Compound; Space group; System; Method; Remark; Result
Cu2RhHf3; P4/mmm, No. 123; (101) surface plane, film thickness 9.2 Å; HSE12; -; density of states within about 0.2 eV of the Fermi energy 0.468 states/eV per atom
CoTeI; Pmmn, No. 59; -; DFT (LDA); -; density of states within about 0.2 eV of the Fermi energy 0.542 states/eV per atom
GaRhZr; P-62m, No. 189; (10-10) surface plane, film thickness 6.2 Å; r2SCAN+SOC; -; density of states within about 0.2 eV of the Fermi energy 0.988 states/eV per atom
Sc3CoZn2; P4/mmm; (110) surface, 9.0 Å film; DFT-r2SCAN; -; "density of states within about 0.2 eV of the Fermi energy 0.650 states/eV per atom; spin polarization P close to the Fermi level -11.76 %; largest on-site spin moment 1.387 Bohr magnetons"
Pt4BaSi4; I4/m, No. 87; (001) surface plane, film thickness 4.6 Å; DFT-r2SCAN; doubtful; density of states within about 0.2 eV of the Fermi energy 0.322 states/eV per atom
Cu2V; -; thin (101)-oriented layer, film thickness ~10 Å, {331}-oriented with respect to the parent cubic axes; DFT-HSE06; -; density of states within about 0.2 eV of the Fermi energy 0.565 states/eV per atom
TiTa2NbC4; I-4m2; (100) surface, 8.8 Å film; HSE12s; -; density of states within about 0.2 eV of the Fermi energy 0.250 states/eV per atom
Y3Ge2; P4/mbm, No. 127; (100) surface plane, film thickness 3.8 Å; HISS; -; density of states within about 0.2 eV of the Fermi energy 1.004 states/eV per atom
SrInP; P4/nmm; (100) surface, 10.7 Å film; TASK; -; density of states within about 0.2 eV of the Fermi energy 0.260 states/eV per atom
TcCs2Br6; -; thin (110)-oriented layer, around 11 Å in thickness, indices relative to the ordered structure's axes; DFT-PBEsol; -; density of states within about 0.2 eV of the Fermi energy 1.496 states/eV per atom
Mg2Ca6O; Fm-3m, No. 225; (111) surface plane, film thickness 5.8 Å; DFT-r2SCAN; doubtful; density of states within about 0.2 eV of the Fermi energy 0.940 states/eV per atom
Sc2InN; -; (10-10) film, about 14 Å thick (on the ordered crystal's own axes), with Tl for the outermost In; DFT-r2SCAN; -; density of states within about 0.2 eV of the Fermi energy 0.641 states/eV per atom
Y2SnC; P63/mmc; -; vdW-DF3-opt1; -; density of states within about 0.2 eV of the Fermi energy 0.382 states/eV per atom
Zn2Au2Ni; -; thin (001)-oriented layer, film thickness ~11 Å, plane indexed on the ordered lattice, Cu replacing the outermost Zn atoms; DFT-r2SCAN; -; density of states within about 0.2 eV of the Fermi energy 0.381 states/eV per atom
Ga4Sc3Ge2; P-62m, No. 189; -; DFT-PBEsol; -; "density of states within about 0.2 eV of the Fermi energy 0.419 states/eV per atom; G_VRH 42.90 GPa; VRH Young's modulus 110.7 GPa; elastic constant C11 145.7 GPa; elastic constant C12 71.04 GPa; elastic constant C13 53.97 GPa"
Nb6FeAs2; P-62m; (10-10) surface, 18.3 Å film; r2SCAN+rVV10; -; density of states within about 0.2 eV of the Fermi energy 0.703 states/eV per atom
SnAg4Pd; C2/m, No. 12; -; LDA (VWN); -; density of states within about 0.2 eV of the Fermi energy 0.322 states/eV per atom
Nb2ScB6; P6/mmm, No. 191; (10-10) surface plane, film thickness 18.6 Å; DFT-PBEsol; -; density of states within about 0.2 eV of the Fermi energy 0.219 states/eV per atom
Rh3PtAl4; P4/mmm; -; rMS-RPBEl; -; density of states within about 0.2 eV of the Fermi energy 0.304 states/eV per atom
CoMgAs; Pnma, No. 62; (010) surface plane, film thickness 7.9 Å; DFT (LDA); -; density of states within about 0.2 eV of the Fermi energy 0.695 states/eV per atom
ZnTi6Te2; P-62m, No. 189; -; v2-sregTM; -; density of states within about 0.2 eV of the Fermi energy 0.758 states/eV per atom
Cu5Ge; C2/m, No. 12; -; WC; -; density of states within about 0.2 eV of the Fermi energy 0.303 states/eV per atom
VMoRu; P4/nmm; (100) surface, 7.5 Å film; HSEsol; -; density of states within about 0.2 eV of the Fermi energy 0.623 states/eV per atom
InZn2AgSr; Imm2, No. 44; (010) surface plane, film thickness 8.7 Å; DFT-HSE06; -; density of states within about 0.2 eV of the Fermi energy 0.360 states/eV per atom
NiAs-type CoS; P63/mmc, No. 194; (10-10) surface plane, film thickness 8.6 Å; DFT-r2SCAN; -; density of states within about 0.2 eV of the Fermi energy 0.822 states/eV per atom
Rh2Co; -; (0001) film, about 13 Å thick ({111} on the underlying cubic axes), with Ru for the outermost Rh; DFT-PBEsol; -; "density of states within about 0.2 eV of the Fermi energy 1.324 states/eV per atom; spin polarization P close to the Fermi level -15.91 %; largest on-site spin moment 1.739 Bohr magnetons"
Al4Pt2Rh; R-3m, No. 166; (10-11) surface plane, film thickness 10.8 Å; DFT-r2SCAN; -; density of states within about 0.2 eV of the Fermi energy 0.163 states/eV per atom
GaBaSbF; P4/nmm, No. 129; -; r2SCAN+D3(BJ)-ATM+SOC; -; density of states within about 0.2 eV of the Fermi energy 0.177 states/eV per atom
Ga2MoNb2; P4/mbm, No. 127; (100) surface plane, film thickness 10.1 Å; r2SCAN+SOC; -; density of states within about 0.2 eV of the Fermi energy 0.661 states/eV per atom
CoFe2; I4/mmm, No. 139; (110) surface plane, film thickness 4.0 Å; DFT-r2SCAN; -; "density of states within about 0.2 eV of the Fermi energy 0.891 states/eV per atom; spin polarization P close to the Fermi level -66.10 %; largest on-site spin moment 3.055 Bohr magnetons"
HfAu; P4/nmm, No. 129; (001) surface plane, film thickness 6.3 Å; DFT-PBEsol; -; density of states within about 0.2 eV of the Fermi energy 1.946 states/eV per atom
Al3Rh2Ir; P4/mmm, No. 123; (101) surface plane, film thickness 11.3 Å; DFT (LDA); -; density of states within about 0.2 eV of the Fermi energy 0.312 states/eV per atom